Simulation summary

At the r²SCAN level, tetragonal Cu$_{2}$BaSe$_{2}$ in No. 139 shows a total magnetic moment per atom of 0.00 Bohr magnetons per atom. According to HSEsol, tetragonal Be$_{8}$FeGe$_{3}$Si$_{4}$P$_{16}$ in No. 82 (remark: the magnetic order is undecided) has a total magnetic moment per atom of 0.12 Bohr magnetons per atom. According to r²SCAN, tetragonal ZnPt$_{7}$Sr$_{2}$P$_{3}$ in No. 119 has a total magnetic moment per atom of 0.00 Bohr magnetons per atom. At the r²SCAN level, Ti7O13 in P-1 (remark: the magnetic order is undecided) shows a total magnetic moment per atom of 0.05 Bohr magnetons per atom. According to r2SCAN+rVV10, monoclinic Sn$_{3}$S$_{4}$ in No. 12 has a total magnetic moment per atom of 0.00 Bohr magnetons per atom. According to HSE, Bi4MnSi5O18 in Pm (remark: the magnetic order is undecided) has a total magnetic moment per atom of 0.11 Bohr magnetons per atom. According to r²SCAN, Sr23PtNb4O32 in Cm has a total magnetic moment per atom of 0.00 Bohr magnetons per atom. According to r²SCAN, cubic GaTaRh$_{2}$ in No. 225 (remark: the magnetic order is undecided) has a total magnetic moment per atom of 0.15 Bohr magnetons per atom. According to r2SCAN+rVV10, orthorhombic TiZrAs in No. 62 (remark: the magnetic order is undecided) has a total magnetic moment per atom of 0.00 Bohr magnetons per atom. At the optB86b-vdW level, tetragonal HgLiAsO$_{4}$ in No. 82 shows a total magnetic moment per atom of 0.00 Bohr magnetons per atom. According to r²SCAN, orthorhombic CoTi$_{5}$ in No. 63 has a total magnetic moment per atom of 0.00 Bohr magnetons per atom. According to HSEsol, tetragonal Cd$_{7}$BaRb$_{24}$I$_{40}$ in No. 119 has a total magnetic moment per atom of 0.00 Bohr magnetons per atom. At the GGA-PBEsol level, hexagonal GaTa$_{2}$N in No. 194 shows a total magnetic moment per atom of 0.00 Bohr magnetons per atom. According to r2SCAN+rVV10, ZrNiAl in P-62m has a total magnetic moment per atom of 0.00 Bohr magnetons per atom. At the r2SCAN+rVV10 level, monoclinic Sn$_{2}$NaTe$_{3}$ in No. 12 shows a total magnetic moment per atom of 0.00 Bohr magnetons per atom. According to GGA-PBEsol, cubic AlCe$_{3}$N in No. 221 has a total magnetic moment per atom of 0.41 Bohr magnetons per atom. At the r2SCAN+rVV10 level, scheelite-type BiLiF$_{4}$ shows a total magnetic moment per atom of 0.00 Bohr magnetons per atom. At the HSE06+D3 level, cubic ordered ZnTe$_{0.25}$S$_{0.75}$ in No. 215 shows a total magnetic moment per atom of 0.00 Bohr magnetons per atom. According to r2SCAN+rVV10, ZnInAsTe in Pmm2 has a total magnetic moment per atom of 0.00 Bohr magnetons per atom. At the r²SCAN level, orthorhombic NbLaN$_{2}$ in No. 62 shows a total magnetic moment per atom of 0.00 Bohr magnetons per atom. At the r²SCAN level, trigonal Ni$_{2}$YLiGe$_{2}$ in No. 164 shows a total magnetic moment per atom of 0.00 Bohr magnetons per atom. At the r2SCAN+D4 level, tetragonal Bi$_{2}$TmO$_{4}$I in No. 123 (remark: 4f moments left out) shows a total magnetic moment per atom of 0.00 Bohr magnetons per atom. At the r²SCAN level, orthorhombic Ti$_{2}$CaO$_{5}$ in No. 55 shows a total magnetic moment per atom of 0.00 Bohr magnetons per atom. At the r2SCAN+rVV10 level, orthorhombic LiScC$_{2}$N$_{4}$ in No. 60 shows a total magnetic moment per atom of 0.00 Bohr magnetons per atom.